Simulation summary

Crystal & Space group & Case & Method & Remark & Result \\
\hline
acid-assisted hydrolytic rupture of the Si–Br bond in Si(SiH$_3$)$_3$–Br (a cluster mimicking halogen-etched silicon) by the H$_3$O⁺ ion in aqueous media & - & associative attack at 1 molar etchant, with 4 more water molecules included explicitly & r2SCAN-D4/SMD//B3LYP-D4 & this method missed its lab check; in ωB97M-V/SMD it lies below a neighboring minimum, so is no barrier from that side; probably too high, as the hydronium must stay beside the bond & relative Gibbs energy of TS2 (Si-Br cleavage and H transfer, 25 °C, separated reactants = 0) 40.8 kJ mol⁻¹ \\
monoclinic (P21/c) Hf0.5Zr0.5O2 with La on 6.25% of the cation sites and W on 3.12% of the cation sites & - & stress-free, one quasi-random Zr15Hf14La2WO64 cell & HSE06 on r2SCAN+rVV10 geometries & not checked against measurements & shift of the highest occupied level from its position in the polar Pca2_1 phase, using anion alignment 0.01 eV; ΔE$_{CBM}$ vs polar Pca21 phase (anion alignment) -0.07 eV \\
4H-carborundum & P6$_3$mc & pair made of a N interstitial defect and Ti at the Si position, 4H polytype, charge +2, spin 1/2, on the quasi-cubic site of Si, about Cs symmetry, nucleus: N with 1 C at 1.26 Å, 1 Si at 1.83 Å and 1 Ti at 2.15 Å, part of the defect and with the most spin & r2SCAN on HSE06 geometries & - & ¹⁴N nuclear quadrupole coupling constant 2.22 MHz; atomic spin population (Voronoi partitioning) 0.495 electrons \\
W(110) (clean surface) & - & surface W atom (bonded to 10 W, and to 3 C of the adsorbate; 0.1 Å above the adsorbate-free surface's top heavy atom) beside intact adsorbed benzaldehyde, at a coverage of 0.88/nm² & r2SCAN on r2SCAN+rVV10 geometries & - & Bader effective charge of tungsten in the ground state 0.33 e; Bader charge on core-ionised W, counting the hole's positive charge -0.27 e \\
H-passivated AlN(0001), except at the reaction site & - & reaction GaCl(g) + NH2* → NH(GaHCl)* (insertion in a surface bond) at a surface Al atom, θ(H) = 3/4, H adsorbed on a neighbouring Al atom, in-plane cell area 1.00 nm² & RPBE//r2SCAN+rVV10 & not checked against measurements; a lower path may exist; the surface rearranged as it relaxed & activation barrier relative to the adsorbed state 2.51 eV; relative energy of the transition state (zero = separated reactants) 1.17 eV \\
beta-trisilicon tetranitride & P6$_3$/m & pair made of a H interstitial defect and a H interstitial defect, overall spin moment 1 μB when the defect charge is -1, 0 μB when it is -2, metastable arrangement when it is -1 & DFT-r2SCAN & one charge is never the lowest (negative U); the pair isn't bound at some charges; such energies were too low in their lab check & vertical PL energy, conduction band electron captured by the defect at q = -1 1.63 eV; vertical photoionization energy for electron emission from charge state -2 3.83 eV; E$_{em}$^vert (h⁺ capture, initial q = -2) 1.16 eV; vertical optical ionization energy, hole to the valence band, initial charge state -1 3.36 eV \\
tungsten monocarbide & P-6m2 & titanium atoms randomly occupying tungsten lattice sites, W-site fraction 6%, overall site fraction 2.9/100 & DFT-PBEsol & - & density of states at the Fermi level 0.23 states/(eV atom) \\
Co substituted on the Sc site at the Al$_3$Sc (L1₂) Σ3 (112)[1-10] symmetric tilt boundary & - & boundary loaded with 1.22 solute atoms per nm² & PBEsol + Landauer transport & the same calculation in r2SCAN missed its lab check on pure metals' clean boundaries; what a magnetic solute adds depends strongly on the functional; the functionals differ on the solute's moment; may not be converged; its magnetic state is unsure & specific resistance for spin-up electrons 3.89 fΩ m²; AR_↓ 3.89 fΩ m² \\
interstitial Ti solute atom in hydrogenated amorphous silicon carbonitride SiCN:H (21% H) & - & total cell charge 0, mean over cells of the lowest-energy site & r2SCAN+rVV10 on r2SCAN geometries & not checked against measurements; the glass is a bond-switching model; the guest binds to a flaw of the glass in some cells & solution energy relative to bulk Ti -2.61 eV; formation energy with μ_Ti set to the energy of an isolated Ti atom -7.49 eV \\
zinc-blende Si$_{0.5}$Ge$_{0.5}$ & F-43m & pair made of a vacancy on the Si sublattice and P at the Ge position, chemically ordered alloy, total spin moment of 2 μ_B in the -1 charge state and 1 μ_B in the -2 charge state & DFT-HSE06 & the spin is unsure & configuration-coordinate difference ΔQ between the q = -1 and q = -2 equilibrium geometries 2.68 amu^½ Å; max. atomic displacement, -1/-2 0.14 angstrom \\
amorphous-phase GeS$_2$ & - & reaction S-S + CH3OH → S-OCH3 + H-S of one molecule with one S-S bond, one 2.06 Å S–S bond picked for a low transition state, attacked S bonded to 1 S and 1 Ge, leaving S bonded to 1 S and 1 Ge at 93° to the bond & transition-state theory on r2SCAN+rVV10 & not checked against measurements; a learned potential made the glass; other bonds change too; the highest of 2 saddles; a higher saddle may lie on the way; no tunnelling or back reaction & log₁₀ A (pre-exponential factor A in s⁻¹, with zero-point correction, 25 °C) 14.5; lg k at 400 °C (rate constant k in s⁻¹, reactant molecule already beside the bond) -4.4; log10(r/s⁻¹) for the per-bond rate r at 400 °C and an equilibrium gas pressure of 1 bar -11.5; log₁₀ A (pre-exponential factor A in s⁻¹, with zero-point correction, 400 °C) 13.1; lg k at 900 °C (rate constant k in s⁻¹, reactant molecule already beside the bond) 2.7; log10(r/s⁻¹) for the per-bond rate r at 900 °C and an equilibrium gas pressure of 1 bar -4.7 \\
(111) facet of CdF$_2$ & - & reaction Cd* + 2 F* + HNMe2(g) → Cd vacancy + CdF(NMe2)(g) + HF(g) at a top Cd atom (originally bonded to 7 F), 1.50 nm² surface cell & RPBE//r2SCAN+rVV10 & r2SCAN+rVV10 missed its lab check on which materials etch & overall reaction energy per atom removed 3.05 eV \\